Calculated properties

At the transition-state theory on ωB97M-V//r²SCAN+rVV10 level, the reaction O-H* + MoOCl4 → O-MoCl4(OH)* on low-cristobalite SiO2(101) carrying 4.9 single (non-geminal) silanols per nm² (1.63 nm² supercell, gas pressure 10 Pa) (remark: r2SCAN+rVV10 missed its lab check on sticking probabilities; a higher saddle may lie on the way; the product can fall back, so it assumes a further step that takes 1 s; with estimated vibrations) shows a base-10 logarithm of the per-site net rate in s⁻¹ at 150 °C, assuming no competing reactions of -12.6, a base-10 logarithm of the per-site net rate in s⁻¹ at 250 °C, assuming no competing reactions of -12.8, a base-10 logarithm of the per-site net rate in s⁻¹ at 350 °C, assuming no competing reactions of -12.9 and a base-10 logarithm of the per-site net rate in s⁻¹ at 450 °C, assuming no competing reactions of -13.0.